(001)-oriented anatase TiO2 after surface hydroxylation (4.7 × 10¹⁴ terminal OH groups/cm²), C atom (in C8H20N2Ti; bonded to 3 H and C; one of 4 alike) of the adsorbed product of the step O-H* + O-Ti(NEt2)3* → (O)2Ti(NEt2)2* + HNEt2 (earlier: Ti(NEt2)4 binds at O-H and loses NEt2 as HNEt2), surface coverage 0.78 nm⁻² by PBEsol ΔSCF on r2SCAN+rVV10 geometries (remark: not checked against measurements; the real surface's full reconstruction is left out; the product may have lower forms) => core-level C 1s binding-energy shift (relative to C bonded to 3 H and C in gaseous Ti(NEt2)4) 0.22 eV
tetragonal zirconia, Si substituting for Zr by HSE06 hybrid DFT (remark: a charge may not be stable; the carriers may be the host's own; the host's gap may be too narrow) => (0/2−) CTL above the VBM 5.52 eV, (0/2−) CTL below the CBM 0.19 eV
a-Si:H with C_H = 10 at.% (simulation cell: H12Si108), reaction Si-Si + HCl → Si-Cl + H-Si of one molecule with one Si-Si bond, one Si–Si bond (2.33 Å) chosen for a low-lying TS, with 4 Si around the attacked atom and 4 Si around the leaving atom, whose other bonds lie at 89°, 111° and 134° to it by r2SCAN+rVV10 (remark: a learned potential made the glass) => calculated supercell bandgap at the Γ point prior to insertion of the molecule 1.25 eV, calculated cell bandgap at the Γ point with the molecule adjacent, prior to reaction 1.26 eV, calculated Eg(Γ) at the transition state 1.27 eV, calculated cell bandgap at the Γ point after the reaction 1.28 eV
a-InGaO (In:Ga = 1:5), Ga atom (bonded to 4 O; 3.77 Å from the defect) at interstitial H (charge -1; as H on metal; nearest metals Ga at 1.5 Å, Ga at 2.3 Å, Ga at 2.9 Å, Ga at 3.3 Å and In at 3.4 Å) by r2SCAN meta-GGA (remark: such values missed their lab check; a learned potential made the glass; usually not the lowest form at this charge) => NQCC C_Q for Ga-71 19.1 MHz, quadrupolar asymmetry 0.40
the aqueous cleavage of the Si-N bond of SiF3-N(SiH3)2 (a cluster model of silicon nitride) by acid hydrolysis with H3O⁺, 2 further explicit waters, etchant at 1 mol/L, associative path by PBE0-D3(BJ)/SMD//B3LYP-D4 (remark: this method missed its lab check; the change with temperature is unreliable; ωB97M-V's Si-N barriers are far below those from measured etch rates) => common logarithm of the transition-state theory (TST) rate per bond per second in 1 molar etchant at 80 °C 0.6, common logarithm of the transition-state theory (TST) rate per bond per second in 1 molar etchant at 160 °C 1.0
the reaction H2* + F* → HF* + H* on Rh(111) precovered with 11.9 F per nm², 1.01 nm² cell by RPBE//rev-vdW-DF2 (remark: not checked against measurements; an adsorbed state may be short-lived) => reaction energy for separately adsorbed reactants and products -1.91 eV
hydroxylated (0001) surface of α-Al2O3 at a bridging OH coverage of 15.3 nm⁻², band of the Al-O stretch of OH bonded to two Al and Hf (mixed with the Al-O stretch of OH bonded to two Al; one mode per cell) at the reacting site after the step O-H* + O-Hf(OH)3* → (O)2Hf(OH)2* + H2O (earlier: HfCl4 binds at O-H and loses Cl as HCl, then H2O replaces the grafted group's Cl with OH, releasing HCl (three times)), cell area 1.4 nm² by r2SCAN+rVV10 (remark: the product may have lower forms; less sure, as it couples to atoms that were held) => relative contribution of the named vibration to the band 54 %
HfF4(100), reaction Hf* + 4 F* + 4 CH3SH(g) → Hf vacancy + Hf(SCH3)4(g) + 4 HF(g) at a top Hf atom (originally bonded to 6 F), 1.52 nm² cell by ωB97M-V//r2SCAN+rVV10 (remark: r2SCAN+rVV10 missed its lab check on which materials etch) => total reaction energy per atom removed 7.39 eV